Computed values

Formula; Space group; System; Functional; Remark; Result
CaMn2SnO6; R3; -; MS-PBEl; -; max. atomic spin moment m_s 4.326 μ_B
RhWTi2(110) surface; P4/mmm, #123; t_film = 6.6 Å; DFT (PBEsol); -; γ_surf 2.73 J/m^2
Rb2FrBr3; P-3m1, #164; neutral V_Fr center, 24-atom simulation cell, with respect to the elemental phases; N12; -; formation energy 4.28 eV
Fe2Cs4O5; C2/c, #15; neutral V_O center (site 2 of 3), supercell size: 44 atoms; HSEsol; not the ground state; "computed largest E_g near the Fermi energy 1.675 eV; computed HOMO-LUMO energy gap ΔE_HL 1.675 eV; net μ_spin per cell 38 μ_B; max. atomic spin moment m_s 3.851 μ_B"
SrAuO2; C2/m; neutral O vacancy (4-fold site), 24-atom cell; r2SCAN meta-GGA; -; "computed largest E_g near the Fermi energy 1.516 eV; computed HOMO-LUMO energy gap ΔE_HL 1.516 eV"
Cd3Zn3Ru; C2/m, #12; -; DFT (PBEsol); -; computed electronic band gap 0.00 eV
NbTaSr2N2O4; I4, #79; -; TPSSh; -; mixing energy relative to SrNbNO2 and SrTaNO2 in the I4cm structure 1.598 meV per atom
Rb2LiCoCl6; P-3m1; -; r2SCAN+rVV10; -; average volume per atom 23.6 Å³ per atom